H₂O* dissociation to OH* + H* on CO/Mo(110) with 12.5 CO species/nm², lateral cell area: 1.12 nm² by RPBE//rev-vdW-DF2 (remark: the reactant is unbound in this method, so this means little) → intrinsic activation energy of the surface step, from the adsorbed reactant 0.66 eV
reaction Rh(CH2CHCHCH2)(Cp)* → Rh(CH2CHCHCH2)* + (Cp)* on Rh(111) precovered with 5.7 NH per nm², lateral cell area: 1.57 nm² by rev-vdW-DF2 (remark: this method missed its lab check on clean surfaces' barriers; an adsorbate's ring lies on the surface, and has nearly left its metal; an adsorbed state may be short-lived) → intrinsic activation energy of the surface step, from the adsorbed reactant 0.08 eV
the reaction SiH(CH3)3* → SiH(CH3)2* + CH3* on Ir(111) precovered with 3.1 acac per nm², 1.61 nm² cell, acac: acetylacetonate by RPBE//rev-vdW-DF2 (remark: the layer has a lower arrangement that the search missed; the layer rearranges into a lower form than its reference; the search may have missed a lower arrangement of the layer; the barrier may be too low, as DFT didn't follow the whole path; the reactant is unbound in this method, so this means little) → intrinsic activation energy of the surface step, from the adsorbed reactant 3.51 eV
cyclo[CH(SiI₂)CHCHCHCH]* → (Cp)* + SiI₂* on the Mo/Si-terminated tetragonal MoSi₂(110) surface by RPBE//rev-vdW-DF2 → intrinsic activation energy of the surface step, from the adsorbed reactant 1.01 eV
reaction Ru(C6H6)(chd)* → Ru(C6H6)* + chd* on Ru(10-15) precovered with 5.9 NH per nm², 1.69 nm² cell, chd: 1,3-cyclohexadiene by optB88-vdW//rev-vdW-DF2 (remark: the same calculation in rev-vdW-DF2 missed its lab check on clean surfaces' barriers; the layer rearranges into a higher form than its reference, and a lower one may exist; the barrier may be far too high, as the path may not begin at the reactant's lowest pose; the search may have missed a lower arrangement of the layer; DFT didn't follow the whole path) → intrinsic activation energy of the surface step, from the adsorbed reactant 1.10 eV
CNH* → CN* + H* on Al/Cu-terminated η2-CuAl(001) (axes b < c < a) by RPBE//rev-vdW-DF2 → intrinsic activation energy of the surface step, from the adsorbed reactant 0.62 eV
Si₂Cl₆* → SiCl₂SiCl₃* + Cl* on Si-terminated CoSi₂(111) with 2.7 EtCp nm⁻² preadsorbed, lateral cell area: 1.49 nm² by RPBE//rev-vdW-DF2 (remark: the barrier may be too high, as the path starts above the reactants' lowest state; the layer rearranges into a higher form than its reference, and a lower one may exist; the barrier may be too low, as DFT didn't follow the whole path; the reactant is unbound in this method, so this means little) → intrinsic activation energy of the surface step, from the adsorbed reactant 2.71 eV
reaction Ni(iPr-amd)2* → Ni(CH3CH(CH2)NC(CH3)NCH(CH3)CH3)(iPr-amd)* + H* on Al/Ni-terminated NiAl(110) precovered with 21.9 Ni per nm², 1.64 nm² cell, iPr-amd: N,N'-diisopropylacetamidinate by RPBE//rev-vdW-DF2 (remark: may include the slab's own magnetism; the barrier may be far too high, as the path may not begin at the reactant's lowest pose; the surface itself rearranges; the program warned about an electronic state) → intrinsic activation energy of the surface step, from the adsorbed reactant 1.45 eV